crystal  symmetry  functional  result
rhombohedral calcium zinc oxide CaZn3O4  R3m  HSE06  theoretical band gap 2.7 eV
tetragonal LaScPt2Zn intermetallic  I-4m2  SevenNet-0 (machine-learned potential)  Voigt–Reuss–Hill shear modulus 17.43 GPa; Hill-averaged Young's modulus 49.43 GPa; stiffness matrix element C11 108.3 GPa; stiffness matrix element C12 96.58 GPa; stiffness matrix element C13 88.39 GPa; stiffness matrix element C33 148.9 GPa